First-principles data

r2SCAN+SOC predicts that Pb2Sn2SSe3 (No. 25) (+1.5% axial strain in the [010] direction) has an energy relative to the unstrained structure of 2.177 meV per atom and a uniaxial stress (+ tensile, − compressive) of 1.619 GPa.
TM gives 4H-Ag (-2.4% axial strain in the [11-20] direction) (remark: doubtful) an energy relative to the unstrained structure of 3.559 meV per atom.
PBEsol predicts that Pb4Cd2S3Se3 (C2/m) (+0.75% uniaxial strain along [010]) has an energy relative to the unstrained structure of 0.293 meV per atom and a uniaxial stress (+ tensile, − compressive) of 0.501 GPa.
PET-MAD-S 1.6 (machine-learned potential) predicts that Sr2Ca2Bi2S (I4/mmm) (-1.5% uniaxial strain along [001]) has an energy relative to the unstrained structure of 2.091 meV per atom and a uniaxial stress (+ tensile, − compressive) of -1.309 GPa.
r2SCAN predicts that ZnTe (-1.6% axial strain in the [111] direction) has an energy relative to the unstrained structure of 1.901 meV per atom and a uniaxial stress (+ tensile, − compressive) of -1.327 GPa.
r2SCAN gives ZnTlAlSe3Te (No. 1) (under biaxial strain of -1.5% in the (001) plane) an energy relative to the unstrained structure of 2.486 meV per atom and an average of the two in-plane principal stresses (tension taken as positive) of -0.970 GPa.
PET-OMat-S (machine-learned potential) gives V9Ti2Re (Cmmm) (+2% biaxial strain in the (010) plane) an energy relative to the unstrained structure of 4.339 meV per atom and an average of the two in-plane principal stresses (tension taken as positive) of 2.330 GPa.
MS0 predicts that CsRb2NbSe3Te (No. 8) (+3% axial strain in the [010] direction) has an energy relative to the unstrained structure of 1.408 meV per atom and a uniaxial stress (+ tensile, − compressive) of 0.371 GPa.